DFT results

DFT-PBEsol run on Cs2HgSe in Fm-3m finished: formation energy = -0.77 eV per atom
DFT-HSE06 run on WTi3C4 in Amm2 finished: formation energy = -0.15 eV per atom
PET-MAD-S 1.6 (machine-learned potential) run on Mo3RuN4 in P-3m1 finished: formation energy = -0.27 eV per atom
r2SCAN+rVV10 run on ZnNi2In in P6_3/mmc finished: formation energy = -0.17 eV per atom
DFT-r2SCAN run on PbHg4S4Se in R3m finished: formation energy = -0.26 eV per atom
DFT-PBEsol run on InGaAl2N4 in P-42m finished: formation energy = -0.86 eV per atom
PET-OMat-S (machine-learned potential) run on Hf2Mn3Ga in R-3m finished: formation energy = -0.34 eV per atom
DFT-r2SCAN run on CaSnF6 in P312 finished: formation energy = -3.31 eV per atom
DFT-HSE06 run on monoclinic Ba2BiTaO6 finished: formation energy = -2.62 eV per atom
DFT-PBEsol run on KLuIn2Br6 in R3 finished: formation energy = -1.44 eV per atom
DFT-HSE06 run on In3GaN2As2 in Cmm2 finished: formation energy = 0.04 eV per atom
rev-vdW-DF2 run on ScKF4 in P4/mmm finished: formation energy = -3.60 eV per atom
r2SCAN-L run on PbGe5Si2 in P3m1 (remark: doubtful: it includes the strain energy of another functional's geometry) finished: formation energy = 0.15 eV per atom
rVV10 run on LaAuAl in Imm2 (remark: doubtful: it includes the strain energy of another functional's geometry) finished: formation energy = -0.75 eV per atom
rVV10 run on Pt2BrCl5I2 in Cm finished: formation energy = -0.62 eV per atom
MACE-MPA-0 (machine-learned potential) run on Cu2InGaS4 in I-4 finished: formation energy = -0.54 eV per atom
TM run on MoSeTe in R3m (remark: doubtful: it includes the strain energy of another functional's geometry) finished: formation energy = -0.52 eV per atom
DFT-HSE06 run on NbCu4 in I4/m finished: formation energy = 0.18 eV per atom
DFT-HSE06 run on Rb2ZrCl4Br2 in I4/m finished: formation energy = -2.04 eV per atom
SCAN run on YScCuNi in F-43m (remark: doubtful: it includes the strain energy of another functional's geometry) finished: formation energy = -0.37 eV per atom
RPA@r2SCAN run on CsClF2 in C2/m (remark: doubtful: it includes the strain energy of another functional's geometry) finished: formation energy = -1.75 eV per atom
r2SCAN+rVV10 run on AlHfZn in I4mm finished: formation energy = -0.24 eV per atom
PET-OMAD-S (machine-learned potential) run on VGeAs in I4mm finished: formation energy = -0.27 eV per atom
DFT-r2SCAN run on MgScPtZn in F-43m finished: formation energy = -0.77 eV per atom
revTPSS run on SrPd2Sb in R-3m finished: formation energy = -0.71 eV per atom
vdW-DF3-opt1 run on LiScIrAs in F-43m finished: formation energy = -0.77 eV per atom
DFT-PBEsol run on Ba7SrSi16 in Pm finished: formation energy = -0.40 eV per atom
TPSS run on In2Ga2AsSb3 in Pmm2 (remark: doubtful: it includes the strain energy of another functional's geometry) finished: formation energy = -0.10 eV per atom
AM05 run on strontium orthostannate in P2_1/m finished: formation energy = -2.28 eV per atom
PET-OMat-S (machine-learned potential) run on TaNi5Al4 in P4/mmm finished: formation energy = -0.56 eV per atom
DFT-PBEsol run on BaSrSn in F-43m finished: formation energy = -0.59 eV per atom
DFT (LDA) run on wurtzite zinc selenide in P6_3mc finished: formation energy = -0.67 eV per atom [observed: ZnSe (F-43m): formation enthalpy = -163.2 kJ/mol (298 K)]